[HSE] HfZrO4 (space group P-1), Y on Hf's site, an ordered alloy: distance from the Y atom to its nearest neighbour, O (charge +1) = 2.17 Å, displacement of the Y atom from the lattice site (charge +1) = 0.17 Å, distance from the Y atom to its nearest neighbour, O (charge -1) = 2.17 Å, displacement of the Y atom from the lattice site (charge -1) = 0.04 Å
[LAK on r²SCAN geometries] a-InZnO (In:Zn = 1:5), In atom (bonded to 5 O at 2.09 to 2.22 Å), quenched structure 2, no defects (remark: such values missed their lab check, which had only other elements; a learned potential made the glass): quadrupole coupling C_Q of ¹¹⁵In = 126 MHz
[HSE06 on r²SCAN geometries] a-InGaO (In:Ga = 1:2), In atom (neighbours O at 2.08, 2.10, 2.11, 2.14 and 2.25 Å; nearest metal Ga at 2.98 Å; 4.78 Å from the defect) at an O vacancy holding two H (charge +1; as H2; the missing O was bonded to 4 Ga; nearest metals Ga at 1.9 Å, Ga at 2.2 Å, Ga at 2.3 Å, Ga at 2.3 Å and Ga at 3.3 Å) (remark: a learned potential made the glass; this form is never the stable one in HSE06): net s spin on the atom (in its PAW sphere) = 0.003 electrons, net p spin on the atom (in its PAW sphere) = 0.002 electrons, net d spin on the atom (in its PAW sphere) = 0.001 electrons
[LAK on r²SCAN geometries] amorphous InGaZnO4 of low density (4.75 g/cm³), O atom (bonded to 2 Ga and 2 Zn; to 1 Ga and 2 Zn without the defect; 2.94 Å from the defect) at an O vacancy holding two H (charge 0; as two H on metals; the missing O was bonded to 2 In and 1 Ga; nearest metals Ga at 1.7 Å, In at 2.0 Å, In at 2.4 Å, Ga at 3.3 Å and Zn at 3.8 Å) (remark: such values missed their lab check; a learned potential made the glass; the sign means little, as η is near 1): quadrupole coupling C_Q of ¹⁷O = -2.83 MHz